gaseous BrNO, name: nitrosyl bromide
functional: B2GP-PLYP-D3(BJ)//ωB97X-D3(BJ)
remark: not checked against measurements; not a one-electron transition, so may not be a spectrum's first strong band
vertical electron detachment energy of the weakly bound anionic fragment complex: 3.25 eV

gaseous Mo(CO)2(NH3), name: amminedicarbonylmolybdenum
functional: r2SCAN-D4//ωB97X-D3(BJ)
remark: not checked against measurements
vertical detachment energy (VDE) of the anion: 0.82 eV

gaseous IrCp(SMe2), name: (cyclopentadienyl)(dimethyl sulfide)iridium
functional: r2SCAN-D4//ωB97X-D3(BJ)
remark: not checked against measurements
vertical detachment energy (VDE) of the anion: 0.88 eV

gaseous C2F5CH=CH2, name: 3,3,4,4,4-pentafluoro-1-butene
functional: r2SCAN-D4//ωB97X-D3(BJ)
remark: not checked against measurements; the ion is at best metastable
negative-ion vertical detachment energy (ion considerably stretched): 2.09 eV

gaseous TaMe2, name: dimethyltantalum
functional: B2GP-PLYP-D3(BJ)//ωB97X-D3(BJ)
remark: not checked against measurements; a ground state's spin is unsure; spin-contaminated
vertical detachment energy (VDE) of the anion: 0.55 eV

gaseous ZrEtCl, name: chloro(ethyl)zirconium
functional: CCSD(T)//ωB97X-D3(BJ)
remark: not checked against measurements
vertical detachment energy (VDE) of the anion: 1.11 eV

gaseous NFCl2, name: dichlorofluoroamine
functional: ωB97M-V//ωB97X-D3(BJ)
remark: not checked against measurements; spin-contaminated; not a one-electron transition, so may not be a spectrum's first strong band
vertical electron detachment energy of the weakly bound anionic fragment complex: 3.66 eV

gaseous Rh(acac)(CO), name: (acetylacetonato)(carbonyl)rhodium
functional: ωB97M-V//ωB97X-D3(BJ)
remark: not checked against measurements; spin-contaminated
vertical detachment energy (VDE) of the anion: 2.06 eV

gaseous HfCl(NMe2)3, name: chlorotris(dimethylamido)hafnium
functional: ωB97M-V//ωB97X-D3(BJ)
remark: not checked against measurements; the ion is at best metastable
vertical detachment energy (VDE) of the anion: 0.92 eV

gaseous Ru(Me-amd), name: (N,N'-dimethylacetamidinato)ruthenium
functional: CCSD(T)//ωB97X-D3(BJ)
remark: not checked against measurements
vertical detachment energy (VDE) of the anion: 0.71 eV

gaseous MnMe(CO), name: carbonyl(methyl)manganese
functional: B2GP-PLYP-D3(BJ)//ωB97X-D3(BJ)
remark: not checked against measurements; spin-contaminated
vertical detachment energy (VDE) of the anion: 0.59 eV

gaseous CH2=C=O, name: ketene
functional: CCSD(T)//ωB97X-D3(BJ)
remark: not checked against measurements; the ion is at best metastable
vertical detachment energy (VDE) of the anion: 0.84 eV

gaseous Ru(PhEt)(cod), name: (1,5-cyclooctadiene)(ethylbenzene)ruthenium
functional: B2GP-PLYP-D3(BJ)//ωB97X-D3(BJ)
remark: not checked against measurements; the ion is at best metastable
vertical detachment energy (VDE) of the anion: 0.17 eV

gaseous Ir(C5Me5), name: (pentamethylcyclopentadienyl)iridium
functional: ωB97M-V//ωB97X-D3(BJ)
remark: not checked against measurements
vertical detachment energy (VDE) of the anion: 0.94 eV

gaseous IrI, name: iridium monoiodide
functional: r2SCAN-D4//ωB97X-D3(BJ)
remark: not checked against measurements; a ground state's spin is unsure; probably a little low, as the bonds to iodine come out too short
vertical detachment energy (VDE) of the anion: 2.26 eV

gaseous P(SH), name: (sulfanyl)phosphorus
functional: B2GP-PLYP-D3(BJ)//ωB97X-D3(BJ)
remark: not checked against measurements
vertical detachment energy (VDE) of the anion: 1.29 eV